Calculated properties

Q: What does HSE06 give for Hf6In2S (Fm-3m) (remark: doubtful: it includes the strain energy of another functional's geometry)?
A: The formation energy is -0.50 eV per atom.

Task: estimate the HSE06 result for the (0 1 0) RbAgHgSe2 surface (C2/m) (4.4-Å-thick slab).
Answer: electron affinity 2.67 eV

Task: estimate the HSEsol result for the (0 0 1) IrCo8 surface (I4/mmm) (3.5-Å-thick slab).
Answer: magnetic moment 1.85 μB per atom

Q: What does LDA give for the (11-20) CuO2Br surface (R-3m) (6.3-Å-thick slab)?
A: The density of states within about 0.2 eV of the Fermi level is 0.629 states/eV per atom and the largest spin moment on one atom is 0.001 μB.

Q: What does HSE06 give for a niobium atom occupying a tantalum lattice site (NbTa) (site 1 of 2) in TiTa2WN4 (P3m1) (site fraction 1/8)?
A: The substitution energy is -0.06 eV.

Task: estimate the r2SCAN result for the (1 0 0) Hf2ZrN surface (Pnna) (11.1-Å-thick slab).
Answer: density of states within about 0.2 eV of the Fermi level 0.850 states/eV per atom

Q: What does LDA give for Bi substituting for Se (site 1 of 6) in MgCd2Se3 (P1) (1 in 12) (remark: doubtful: it includes the strain energy of another functional's geometry)?
A: The substitution energy is 2.97 eV.

Task: estimate the PBEsol result for a (100) film of Au6AgIn2 (about 9 Å thick, with Cu for the outermost In).
Answer: mean distance to the nearest neighbour 2.687 Å, height between the outermost atoms 6.847 Å and distance from a replaced site to the nearest atom of the rest of the film 2.575 Å

Task: estimate the GFN1-xTB (tight binding) result for a scandium atom occupying a molybdenum lattice site (ScMo) in a sheet of ordered W0.5Mo0.5S2 (site fraction 1/6).
Answer: computed gap between filled and empty levels 0.000 eV

Task: estimate the r2SCAN result for Hf2InTe4 (P2/m).
Answer: density of states within about 0.4 eV of the Fermi level 0.419 states/eV per atom

Q: What does PBEsol give for the (1 1 0) Pd4Ni5 surface (I4/mmm) (11.0-Å-thick slab)?
A: The surface energy is 1.91 J/m².

Q: What does PBEsol give for the (0 1 0) HfTi2Se surface (Cmcm) (14.6-Å-thick slab)?
A: The density of states within about 0.2 eV of the Fermi level is 0.994 states/eV per atom.